1. Pb2Cu(BO3)2 in P21/c: DFT (r2SCAN) specific heat capacity at constant volume cV (T = 298 K) 0.320 J/g·K
2. ilmenite-type MgSnO3: DFT (r2SCAN) specific heat capacity at constant volume cV (T = 298 K) 0.486 J/g·K
3. InMoSbO6 in P4_2nm: DFT (r2SCAN) specific heat capacity at constant volume cV (T = 298 K) 0.395 J/g·K
4. CuAl3Se5 in P1: DFT (r2SCAN) specific heat capacity at constant volume cV (T = 298 K) 0.378 J/g·K
5. Ca2CdTeO6 in P2_1/c: DFT (r2SCAN) specific heat capacity at constant volume cV (T = 298 K) 0.471 J/g·K
6. melilite-type Ba2CuGe2O7: DFT (r2SCAN) specific heat capacity at constant volume cV (T = 298 K) 0.396 J/g·K
7. SrLaCuS3 in Pnma: DFT (r2SCAN) specific heat capacity at constant volume cV (T = 298 K) 0.363 J/g·K
8. BaMgTe2O7 in Ama2: DFT (r2SCAN) specific heat capacity at constant volume cV (T = 298 K) 0.395 J/g·K
9. Y2CuInS4 in Cmcm: DFT (r2SCAN) specific heat capacity at constant volume cV (T = 298 K) 0.385 J/g·K
10. MgZnHfO4 in Imma: DFT (r2SCAN) specific heat capacity at constant volume cV (T = 298 K) 0.405 J/g·K
11. CaYAsSe in R3m: r2SCAN+rVV10 specific heat capacity at constant volume cV (T = 298 K) 0.336 J/g·K
12. ZnAlPSe in R3m: DFT (r2SCAN) specific heat capacity at constant volume cV (T = 298 K) 0.436 J/g·K